Simulation summary

trigonal palladium oxide PdO2 (P-3m1), temperature: 300
functional: Boltzmann equation in PET-MAD, on a structure that the potential relaxed and DFT didn't
direction-averaged lattice thermal conductivity at 300 K from the phonon BTE with a machine-learning interatomic potential: 146.17 W m⁻¹ K⁻¹
direction-averaged LTC in the isotopically pure limit at 300 K (MLP-based phonon BTE): 173.65 W m⁻¹ K⁻¹
mean relative phonon linewidth at 300 K (BTE, machine-learning potential): 0.3 %
wave-like tunneling fraction of κ_L at 300 K from the Boltzmann transport equation with a machine learning potential: 0.0 %
four-phonon scattering fraction for heat-carrying phonons at 300 K (BTE, MLIP): 5 %
MLIP-BTE mean free path Λ_50 at 50% thermal conductivity accumulation at 300 K: 159.1 nm

rhombohedral lithium samarium copper arsenide Li4SmCu2As3 (R3m), temperature: 300
functional: Boltzmann equation in PET-OMat, on a structure that the potential relaxed and DFT didn't
direction-averaged lattice thermal conductivity at 300 K from the phonon BTE with a machine-learning interatomic potential: 2.43 W m⁻¹ K⁻¹
κ_ph at 300 K along the most thermally conductive direction, from the BTE using a machine learning potential (MLP): 3.14 W m⁻¹ K⁻¹
lattice contribution to the thermal conductivity at 300 K, minimized over direction (Boltzmann equation, ML interatomic potential): 1.00 W m⁻¹ K⁻¹
κ_L,max/κ_L,min at 300 K (MLIP, BTE): 3.14
direction-averaged LTC in the isotopically pure limit at 300 K (MLP-based phonon BTE): 2.46 W m⁻¹ K⁻¹
mean relative phonon linewidth at 300 K (BTE, machine-learning potential): 3.0 %

ZnGaSbTe (R3m), temperature: 300, grain: 50
functional: Boltzmann equation in PET-MAD (on a structure that the potential relaxed and DFT didn't)
direction-averaged lattice thermal conductivity at 300 K from the phonon BTE with a machine-learning interatomic potential: 18.60 W m⁻¹ K⁻¹
κ_ph at 300 K along the most thermally conductive direction, from the BTE using a machine learning potential (MLP): 18.90 W m⁻¹ K⁻¹
lattice contribution to the thermal conductivity at 300 K, minimized over direction (Boltzmann equation, ML interatomic potential): 18 W m⁻¹ K⁻¹
κ_L,max/κ_L,min at 300 K (MLIP, BTE): 1.05
direction-averaged LTC in the isotopically pure limit at 300 K (MLP-based phonon BTE): 19.20 W m⁻¹ K⁻¹
mean relative phonon linewidth at 300 K (BTE, machine-learning potential): 0.7 %

tetragonal AcZnPO (P4/nmm), temperature: 300
functional: Boltzmann equation in PET-MAD (on a structure that the potential relaxed and DFT didn't)
direction-averaged lattice thermal conductivity at 300 K from the phonon BTE with a machine-learning interatomic potential: 5.70 W m⁻¹ K⁻¹
κ_ph at 300 K along the most thermally conductive direction, from the BTE using a machine learning potential (MLP): 7.80 W m⁻¹ K⁻¹
direction-averaged LTC in the isotopically pure limit at 300 K (MLP-based phonon BTE): 5.80 W m⁻¹ K⁻¹
mean relative phonon linewidth at 300 K (BTE, machine-learning potential): 1.8 %
MLIP-BTE mean free path Λ_50 at 50% thermal conductivity accumulation at 300 K: 19.2 nm

YBO3 (R-3c), temperature: 300, grain: 20
functional: Boltzmann equation in PET-MAD, on a structure that the potential relaxed and DFT didn't
direction-averaged lattice thermal conductivity at 300 K from the phonon BTE with a machine-learning interatomic potential: 6.88 W m⁻¹ K⁻¹
κ_ph at 300 K along the most thermally conductive direction, from the BTE using a machine learning potential (MLP): 7.27 W m⁻¹ K⁻¹
lattice contribution to the thermal conductivity at 300 K, minimized over direction (Boltzmann equation, ML interatomic potential): 6.69 W m⁻¹ K⁻¹
κ_L,max/κ_L,min at 300 K (MLIP, BTE): 1.09
direction-averaged LTC in the isotopically pure limit at 300 K (MLP-based phonon BTE): 6.96 W m⁻¹ K⁻¹
mean relative phonon linewidth at 300 K (BTE, machine-learning potential): 1.9 %

orthorhombic potassium indium antimonide K2InSb2 (Pnma), temperature: 300
functional: Boltzmann equation in PET-MAD, on a structure that the potential relaxed and DFT didn't
direction-averaged lattice thermal conductivity at 300 K from the phonon BTE with a machine-learning interatomic potential: 0.30 W m⁻¹ K⁻¹
κ_ph at 300 K along the most thermally conductive direction, from the BTE using a machine learning potential (MLP): 0.34 W m⁻¹ K⁻¹
lattice contribution to the thermal conductivity at 300 K, minimized over direction (Boltzmann equation, ML interatomic potential): 0.26 W m⁻¹ K⁻¹
κ_L,max/κ_L,min at 300 K (MLIP, BTE): 1.30
direction-averaged LTC in the isotopically pure limit at 300 K (MLP-based phonon BTE): 0.30 W m⁻¹ K⁻¹
mean relative phonon linewidth at 300 K (BTE, machine-learning potential): 4.9 %

tetragonal lithium copper tantalum sulfide LiCu2TaS4 (P-42m), temperature: 300
functional: Boltzmann equation in PET-MAD, on a structure that the potential relaxed and DFT didn't
direction-averaged lattice thermal conductivity at 300 K from the phonon BTE with a machine-learning interatomic potential: 4.87 W m⁻¹ K⁻¹
κ_ph at 300 K along the most thermally conductive direction, from the BTE using a machine learning potential (MLP): 6.38 W m⁻¹ K⁻¹
lattice contribution to the thermal conductivity at 300 K, minimized over direction (Boltzmann equation, ML interatomic potential): 1.84 W m⁻¹ K⁻¹
κ_L,max/κ_L,min at 300 K (MLIP, BTE): 3.47
direction-averaged LTC in the isotopically pure limit at 300 K (MLP-based phonon BTE): 4.89 W m⁻¹ K⁻¹
mean relative phonon linewidth at 300 K (BTE, machine-learning potential): 3.7 %

rhombohedral barium lead zirconium oxide Ba2PbZrO6 (R-3), temperature: 300
functional: Boltzmann equation in PET-OMat (on a structure that the potential relaxed and DFT didn't)
direction-averaged lattice thermal conductivity at 300 K from the phonon BTE with a machine-learning interatomic potential: 1.90 W m⁻¹ K⁻¹
κ_ph at 300 K along the most thermally conductive direction, from the BTE using a machine learning potential (MLP): 2.00 W m⁻¹ K⁻¹
lattice contribution to the thermal conductivity at 300 K, minimized over direction (Boltzmann equation, ML interatomic potential): 1.80 W m⁻¹ K⁻¹
κ_L,max/κ_L,min at 300 K (MLIP, BTE): 1.11
direction-averaged LTC in the isotopically pure limit at 300 K (MLP-based phonon BTE): 1.90 W m⁻¹ K⁻¹
mean relative phonon linewidth at 300 K (BTE, machine-learning potential): 5.4 %

monoclinic Ba2P7Br (P2_1/m), temperature: 300
functional: Boltzmann equation in PET-OMAD, on a structure that the potential relaxed and DFT didn't
direction-averaged lattice thermal conductivity at 300 K from the phonon BTE with a machine-learning interatomic potential: 0.82 W m⁻¹ K⁻¹
κ_ph at 300 K along the most thermally conductive direction, from the BTE using a machine learning potential (MLP): 0.87 W m⁻¹ K⁻¹
lattice contribution to the thermal conductivity at 300 K, minimized over direction (Boltzmann equation, ML interatomic potential): 0.79 W m⁻¹ K⁻¹
κ_L,max/κ_L,min at 300 K (MLIP, BTE): 1.10
direction-averaged LTC in the isotopically pure limit at 300 K (MLP-based phonon BTE): 0.83 W m⁻¹ K⁻¹
mean relative phonon linewidth at 300 K (BTE, machine-learning potential): 2.7 %

K4CdBi2 (R-3m), temperature: 300
functional: Boltzmann equation in PET-MAD, on a structure that the potential relaxed and DFT didn't
direction-averaged lattice thermal conductivity at 300 K from the phonon BTE with a machine-learning interatomic potential: 0.84 W m⁻¹ K⁻¹
κ_ph at 300 K along the most thermally conductive direction, from the BTE using a machine learning potential (MLP): 0.91 W m⁻¹ K⁻¹
lattice contribution to the thermal conductivity at 300 K, minimized over direction (Boltzmann equation, ML interatomic potential): 0.71 W m⁻¹ K⁻¹
κ_L,max/κ_L,min at 300 K (MLIP, BTE): 1.28
direction-averaged LTC in the isotopically pure limit at 300 K (MLP-based phonon BTE): 0.84 W m⁻¹ K⁻¹
mean relative phonon linewidth at 300 K (BTE, machine-learning potential): 4.8 %

tetragonal barium zirconium nitride BaZrN2 (P4/nmm), temperature: 300
functional: Boltzmann equation in PET-MAD, on a structure that the potential relaxed and DFT didn't
direction-averaged lattice thermal conductivity at 300 K from the phonon BTE with a machine-learning interatomic potential: 6.11 W m⁻¹ K⁻¹
κ_ph at 300 K along the most thermally conductive direction, from the BTE using a machine learning potential (MLP): 7.05 W m⁻¹ K⁻¹
lattice contribution to the thermal conductivity at 300 K, minimized over direction (Boltzmann equation, ML interatomic potential): 4.21 W m⁻¹ K⁻¹
κ_L,max/κ_L,min at 300 K (MLIP, BTE): 1.67
direction-averaged LTC in the isotopically pure limit at 300 K (MLP-based phonon BTE): 6.14 W m⁻¹ K⁻¹
mean relative phonon linewidth at 300 K (BTE, machine-learning potential): 1.6 %

SrAl2As2 (R-3m), temperature: 300, grain: 50
functional: Boltzmann equation in PET-MAD, on a structure that the potential relaxed and DFT didn't
direction-averaged lattice thermal conductivity at 300 K from the phonon BTE with a machine-learning interatomic potential: 12.26 W m⁻¹ K⁻¹
κ_ph at 300 K along the most thermally conductive direction, from the BTE using a machine learning potential (MLP): 13.64 W m⁻¹ K⁻¹
lattice contribution to the thermal conductivity at 300 K, minimized over direction (Boltzmann equation, ML interatomic potential): 9.50 W m⁻¹ K⁻¹
κ_L,max/κ_L,min at 300 K (MLIP, BTE): 1.44
direction-averaged LTC in the isotopically pure limit at 300 K (MLP-based phonon BTE): 12.31 W m⁻¹ K⁻¹
mean relative phonon linewidth at 300 K (BTE, machine-learning potential): 0.8 %

orthorhombic barium zinc sulfide Ba2ZnS3 (Pnma), temperature: 300
functional: Boltzmann equation in PET-MAD, on a structure that the potential relaxed and DFT didn't
direction-averaged lattice thermal conductivity at 300 K from the phonon BTE with a machine-learning interatomic potential: 1.68 W m⁻¹ K⁻¹
κ_ph at 300 K along the most thermally conductive direction, from the BTE using a machine learning potential (MLP): 2.15 W m⁻¹ K⁻¹
lattice contribution to the thermal conductivity at 300 K, minimized over direction (Boltzmann equation, ML interatomic potential): 1.37 W m⁻¹ K⁻¹
κ_L,max/κ_L,min at 300 K (MLIP, BTE): 1.57
direction-averaged LTC in the isotopically pure limit at 300 K (MLP-based phonon BTE): 1.69 W m⁻¹ K⁻¹
mean relative phonon linewidth at 300 K (BTE, machine-learning potential): 2.6 %

trigonal lithium cadmium scandium fluoride LiCdScF6 (P-31c), temperature: 300
functional: Boltzmann equation in PET-MAD, on a structure that the potential relaxed and DFT didn't
direction-averaged lattice thermal conductivity at 300 K from the phonon BTE with a machine-learning interatomic potential: 2.46 W m⁻¹ K⁻¹
κ_ph at 300 K along the most thermally conductive direction, from the BTE using a machine learning potential (MLP): 3.08 W m⁻¹ K⁻¹
lattice contribution to the thermal conductivity at 300 K, minimized over direction (Boltzmann equation, ML interatomic potential): 2.15 W m⁻¹ K⁻¹
κ_L,max/κ_L,min at 300 K (MLIP, BTE): 1.43
direction-averaged LTC in the isotopically pure limit at 300 K (MLP-based phonon BTE): 2.47 W m⁻¹ K⁻¹
mean relative phonon linewidth at 300 K (BTE, machine-learning potential): 5.6 %

tetragonal Y2Ti2O5S2 (I4/mmm), temperature: 300
functional: Boltzmann equation in PET-MAD, on a structure that the potential relaxed and DFT didn't
direction-averaged lattice thermal conductivity at 300 K from the phonon BTE with a machine-learning interatomic potential: 6.71 W m⁻¹ K⁻¹
κ_ph at 300 K along the most thermally conductive direction, from the BTE using a machine learning potential (MLP): 8.34 W m⁻¹ K⁻¹
lattice contribution to the thermal conductivity at 300 K, minimized over direction (Boltzmann equation, ML interatomic potential): 3.44 W m⁻¹ K⁻¹
κ_L,max/κ_L,min at 300 K (MLIP, BTE): 2.42
direction-averaged LTC in the isotopically pure limit at 300 K (MLP-based phonon BTE): 6.73 W m⁻¹ K⁻¹
mean relative phonon linewidth at 300 K (BTE, machine-learning potential): 2.8 %

CaHgSn2O6 (Pmn21), temperature: 300
functional: Boltzmann equation in PET-MAD, on a structure that the potential relaxed and DFT didn't
direction-averaged lattice thermal conductivity at 300 K from the phonon BTE with a machine-learning interatomic potential: 2.69 W m⁻¹ K⁻¹
κ_ph at 300 K along the most thermally conductive direction, from the BTE using a machine learning potential (MLP): 3.33 W m⁻¹ K⁻¹
lattice contribution to the thermal conductivity at 300 K, minimized over direction (Boltzmann equation, ML interatomic potential): 2.17 W m⁻¹ K⁻¹
κ_L,max/κ_L,min at 300 K (MLIP, BTE): 1.53
direction-averaged LTC in the isotopically pure limit at 300 K (MLP-based phonon BTE): 2.70 W m⁻¹ K⁻¹
mean relative phonon linewidth at 300 K (BTE, machine-learning potential): 2.8 %